Calculated properties

orthorhombic CdZn3Te3S (Amm2, No. 38) | hybrid DFT (HSE06) | computed band gap 1.67 eV
wurtzite-stannite Cu2CdSiSe4, -1% uniaxial strain along [100] | hybrid DFT (HSE06) | computed band gap 1.61 eV